Simulation summary

## Ag₂BeSe₄Si (space group I4̄), point defect Br_{Se}, 1 of 16 replaced
HSE06 results
calculated widest band gap in the vicinity of the Fermi level: 1.154 eV
calculated E_gap (HOMO-LUMO): 1.154 eV
total spin moment per cell: 1 Bohr magnetons
maximum local spin moment: 0.295 Bohr magnetons

## InAlO3 (space group R3), Zn substituting for Al (site 2 of 2), 1 in 8
BEEF-vdW results
calculated widest band gap in the vicinity of the Fermi level: 2.115 eV
calculated E_gap (HOMO-LUMO): 0.000 eV

## Cd₂Mg₃Se₈Zn₃ (space group Pm)
DD-PBE0 results
calculated widest band gap in the vicinity of the Fermi level: 2.488 eV
calculated E_gap (HOMO-LUMO): 2.488 eV

## AtBa₂FO (space group C2/m), point defect La_{Ba} (5-fold site), 1 of 12 replaced
PBEsol results
calculated widest band gap in the vicinity of the Fermi level: 2.630 eV
calculated E_gap (HOMO-LUMO): 0.000 eV

## AlAuTi (space group F4̄3m), point defect Hg_{Al}, 1 of 8 replaced
DD-r2SCANH results
remark: doubtful: the k-mesh, or the interpolation on it, may be too coarse
calculated widest band gap in the vicinity of the Fermi level: 0.677 eV
total spin moment per cell: 0.250 Bohr magnetons
maximum local spin moment: 0.062 Bohr magnetons

## HgGeF6 (space group R-3)
HISS results
calculated widest band gap in the vicinity of the Fermi level: 5.957 eV
calculated E_gap (HOMO-LUMO): 5.957 eV

## Al₄CO₄ (space group Cmc2₁), point defect S_{C}, 1 of 4 replaced
HSE06 results
calculated widest band gap in the vicinity of the Fermi level: 2.828 eV
calculated E_gap (HOMO-LUMO): 1.678 eV

## Cd₃Te₄Zn (space group Pmc2₁)
CAM-B3LYP+SOC results
calculated widest band gap in the vicinity of the Fermi level: 3.679 eV
calculated E_gap (HOMO-LUMO): 3.679 eV

## Cd₄S₅TeZn₂ (space group P3m1), point defect v_{S}× (site 2 of 5), 36-atom simulation cell
PBEsol results
calculated widest band gap in the vicinity of the Fermi level: 0.316 eV
calculated E_gap (HOMO-LUMO): 0.316 eV

## Bi₂KMg₂Rb (space group P4mm), point defect Ca_{K}, 1 of 4 replaced
HSE06 results
calculated widest band gap in the vicinity of the Fermi level: 0.612 eV
calculated E_gap (HOMO-LUMO): 0.000 eV

## MgLa2GeO6 (space group R-3), In substituting for Mg, 1 in 4
WC results
calculated widest band gap in the vicinity of the Fermi level: 3.602 eV
calculated E_gap (HOMO-LUMO): 0.000 eV

## CsNiBr3 (space group P63/mmc), neutral Ni vacancy, 30-atom cell
HSE06 results
calculated widest band gap in the vicinity of the Fermi level: 2.772 eV
calculated E_gap (HOMO-LUMO): 0.075 eV
total spin moment per cell: 8 Bohr magnetons
maximum local spin moment: 1.630 Bohr magnetons